DFT results

| Crystal | Case | Theory | Remark | Electronic energy of the singlet relative to the triplet [eV] |
|---|---|---|---|---|
| gaseous Cu(thd)2⁺ | triplet, cation of: bis(2,2,6,6-tetramethyl-3,5-heptanedionato)copper | r2SCAN-D4//ωB97X-D3(BJ) | the singlet is spin-contaminated, so the true gap is probably about twice this; a ground state's spin is unsure | 0.00 |
| gaseous CoCp(CO)(OH2) | name: aqua(carbonyl)(cyclopentadienyl)cobalt | PBE0-D3(BJ)//ωB97X-D3(BJ) | the singlet is spin-contaminated, so the true gap may differ much; a ground state's spin is unsure | 0.37 |